Simulation summary

## S (space group P3221), +2.4% shear strain between [1-100] and [11-20]
mBJ results
calculated VBM–CBM gap: 3.12 eV
experimental value: unstrained S (Fddd): band gap 2.6 eV (300 K)

## layered hexagonal MgMoN2
RPA@r2SCAN results
formation energy per atom: -0.96 eV/atom

## Cs3RbN6I2 (space group P4)
DFT-PBEsol results
calculated VBM–CBM gap: 4.18 eV

## B2FeInO6 (space group R-3)
ωB97X results
remark: not the ground state
calculated VBM–CBM gap: 8.52 eV